Calculated properties

We ran HSE06 on r2SCAN geometries on a Zn atom (bonded to 4 O; 3.89 Å from the defect) at interstitial H (charge -1; as a hydroxyl; nearest metals Zn at 2.5 Å, Ga at 2.7 Å, In at 2.9 Å, Ga at 3.3 Å and Ga at 3.6 Å) in amorphous InGaZnO4 with a low mass density of 5.24 g cm⁻³ (remark: such values missed their lab check; a learned potential made the glass; metals trap two of the electrons, and in HSE06 such forms are almost never as stable as charge +1; includes a lasting rearrangement of the glass) and found that its quadrupole coupling C_Q of ⁶⁷Zn is -21.6 MHz. When a Zn atom (bonded to 4 O; 4.00 Å from the defect) at an O vacancy holding one H (charge -1; as H on metal; the missing O was bonded to 1 In and 3 Zn; nearest metals Ga at 1.5 Å, In at 1.8 Å, Zn at 2.5 Å, Zn at 2.6 Å and Zn at 3.3 Å) in amorphous InGaZnO_x (In/Ga/Zn molar ratio 1/1/4) is calculated with LAK on r2SCAN geometries (remark: such values missed their lab check; a learned potential made the glass; metals trap two of the electrons, and in HSE06 such forms are almost never as stable as charge +1), the quadrupole coupling C_Q of ⁶⁷Zn is 16.0 MHz. We ran LAK on r2SCAN geometries on a Zn atom (bonded to 4 O at 1.89 to 2.10 Å) in amorphous InGaZnO_x (In/Ga/Zn molar ratio 5/1/3) (pristine, quenched model 4) (remark: such values missed their lab check; a learned potential made the glass) and found that its quadrupole coupling C_Q of ⁶⁷Zn is -26.9 MHz. When a Zn atom (bonded to 4 O; 4.00 Å from the defect) at an O vacancy holding two H (charge 0; as two H on metals; the missing O was bonded to 2 In and 1 Ga; nearest metals Ga at 1.8 Å, In at 2.1 Å, Zn at 3.0 Å, In at 3.2 Å and Zn at 3.4 Å) in amorphous In-Ga-Zn oxide (In:Ga:Zn = 5:1:6) is calculated with r2SCAN (remark: such values missed their lab check; a learned potential made the glass; includes a lasting rearrangement of the glass), the quadrupole coupling C_Q of ⁶⁷Zn is 21.1 MHz and the field-gradient asymmetry η is 0.84.